First-principles data

| compound | case | functional | remark | atoms-in-molecules (AIM) charge on Al in the ground state [e] | final-state Bader charge of Al, including the core-hole charge [e] |
|---|---|---|---|---|---|
| clean α-Al2O3(0001) surface | surface Al atom (bonded to 3 O, and to Cl of the adsorbate; 0.4 Å above the adsorbate-free surface's top heavy atom; Al-O 1.72 to 1.76 Å, Al-adsorbate Cl 2.20 Å) beside intact adsorbed SnCl4, adsorbed at a surface density of 0.73 × 10¹⁴ per cm² | r2SCAN on r2SCAN+rVV10 geometries | partly dissociated, with a bond stretched by over 18%; at best metastable, as a reacted form is lower | 2.47 | 2.89 |